Task: estimate the r2SCAN meta-GGA result for the O–Si complex (O<sub>i</sub>–Si<sub>Y</sub>) in cubic yttrium oxide (Ia-3) (+1 charge state, on the yttrium site with 6 oxygen neighbors between 2.25 and 2.33 Å) (remark: such values missed their lab check, which had only other elements).
Answer: yttrium 3d initial-state chemical shift in binding energy, referenced to the perfect lattice, for the atom with the 4th highest value among 4 distinct kinds lying 3.4 Å from the centre of the defect 0.23 eV, initial-state Y 3d core-level shift (CLS, binding-energy scale) from the perfect lattice for one atom in the shell 3.4 Å from the defect center, ranked 3rd of the shell's 4 site classes by decreasing value 0.29 eV, initial-state Y 3d core-level shift (ΔBE) from pristine bulk for one atom in the shell 3.4 Å from the defect center, ranked 2nd of the shell's 4 site classes by decreasing value 0.38 eV, initial-state Y 3d core-level binding-energy shift relative to the perfect crystal (single atom 3.4 Å from the defect center, highest value among 4 inequivalent sites at that distance) 0.51 eV, initial-state Y 3d core-level binding energy shift relative to the pristine crystal for an atom 3.6 Å from the defect center 0.47 eV and initial-state Y 3d core-level binding energy shift relative to the pristine crystal for an atom 3.7 Å from the defect center 0.08 eV